DFT results

At the HSE06@PBE level, InI (Cmcm) shows a computed smallest direct gap of 1.807 eV.